1L SnGeTe2 (SnS-type, Ge/Te upper sublayer, Sn/Te lower sublayer) with a neutral 180° domain wall, started on a row with a lower metal, two walls per 10 cells by DFT (LDA) (remark: not checked against measurements; the wall may be at a saddle, and functionals differ widely) => wall line energy γ_DW (negative values indicate a preference for stripes) 19.45 meV/Å, width of the domain wall from the steepest gradient between rows 11.0 Å, ratio of the peak polar displacement between domain walls to that of the monodomain layer 0.93
uncharged 180° domain wall in an SnS-type monolayer of Sn2SSe (Sn and S above, Sn and Se below), started on a row with a lower metal, two walls per 10 cells by r2SCAN+rVV10 (remark: not checked against measurements; the wall may be at a saddle, and functionals differ widely) => wall line energy γ_DW (negative values indicate a preference for stripes) 55.86 meV/Å, width of the domain wall from the steepest gradient between rows 5.2 Å, ratio of the peak polar displacement between domain walls to that of the monodomain layer 1
uncharged 180° domain wall in an NbOI2-type monolayer of NbOClBr (Cl and Br on alternate bridges, with the metals paired across Cl), started between two pairs of chains, two walls per 2 cells by DFT (PBEsol) (remark: not checked against measurements; the wall may be at a saddle, and functionals differ widely) => wall line energy γ_DW (negative values indicate a preference for stripes) 0.26 meV/Å, ratio of the peak polar displacement between domain walls to that of the monodomain layer 0.99
uncharged 180° domain wall in the SnS-prototype GeSe monolayer, at -2% strain along the armchair axis with the other axis held, started between two rows, two walls per 6 cells by r2SCAN+rVV10 (remark: not checked against measurements; the wall may be at a saddle, and functionals differ widely) => wall line energy γ_DW (negative values indicate a preference for stripes) 156.02 meV/Å, ratio of the peak polar displacement between domain walls to that of the monodomain layer 1
uncharged 180° domain wall in an NbOI2-type monolayer of NbOClI (Cl and I on alternate bridges, with the metals paired across Cl), started between two pairs of chains, two walls per 2 cells by DFT (PBEsol) (remark: not checked against measurements; the wall may be at a saddle, and functionals differ widely) => wall line energy γ_DW (negative values indicate a preference for stripes) -0.04 meV/Å, ratio of the peak polar displacement between domain walls to that of the monodomain layer 0.96